Within r2SCAN+rVV10, Li<sub>2</sub>PbThBr<sub>8</sub> [P-1, no. 2] is found to have a Li-site V<sub>zz</sub> of 0.083 ×10²¹ V/m², a η<sub>Q</sub>(Li) of 0.53, a size of the Li NMR quadrupolar coupling C<sub>Q</sub> of 0.080 MHz, a highest Li NQR frequency of 0.042 MHz, a Pb-site V<sub>zz</sub> of -18.0 ×10²¹ V/m² and a η<sub>Q</sub>(Pb) of 0.81.